Computed values

CaZn2Sn2 [Fmmm, no. 69] | MACE-MPA-0 (machine-learned potential) | bulk modulus: 49 GPa
RbLuO2 [P63/mmc, no. 194] | MACE-MPA-0 (machine-learned potential) | bulk modulus: 83 GPa
W2CoNi2Si4 [Imm2, no. 44] | DFT-PBEsol | bulk modulus: 200 GPa
Sr3CaO4 [Pm-3m, no. 221] | DFT (LDA) | bulk modulus: 109 GPa